Computed values

crystal  system  theory  remark  result
interstitial H in amorphous In-Ga-Zn oxide (In:Ga:Zn = 2:1:2)  161-atom sample no. 6  DFT-r2SCAN  a learned potential made the glass; the activation energy is too high, to judge by measurements  long-range diffusion barrier relative to the most stable site, q = +1 1.41 eV
0°-aligned InSe bilayer with one layer shifting laterally from AbbA BccB to AbbA CaaC registry  at -1% biaxial strain, sites lettered from the bottom, anions in capitals  optB86b-vdW  not checked against measurements  a (constrained to the lattice constant of an identically strained monolayer) 3.982 Å; change in the electrostatic potential offset (upper vacuum plateau minus lower) 27.1 mV; magnitude of ΔP_2D/2 on switching (out-of-plane dipole per unit area) 0.120 pC/m; 2D elastic stiffness constant C11 of the monolayer 56.0 N/m; 2D elastic stiffness constant C12 of the monolayer 16.4 N/m
amorphous In-Ga-O with In:Ga = 1:1  Ga atom (bonded to 4 O and 1 H; to 5 O without the defect; 1.89 Å from the defect) at an O vacancy holding one H (charge -1; as H on metal; the missing O was bonded to 1 In and 2 Ga; nearest metals Ga at 1.9 Å, Ga at 2.0 Å, In at 2.2 Å, In at 3.1 Å and Ga at 3.2 Å)  LAK on r2SCAN geometries  such values missed their lab check; a learned potential made the glass; it may ionize in a larger cell; metals trap two of the electrons, and in HSE06 such forms are almost never as stable as charge +1  C_Q (e²qQ/h) of ⁷¹Ga -19.2 MHz
the gas-phase dissociative ionization e⁻ + SiH(NMe2)2 → Si(NMe2)2 + H⁺ + 2 e⁻  -  PBE0-D3(BJ)//ωB97X-D3(BJ)  not checked against measurements  thermochemical threshold at 0 K 15.56 eV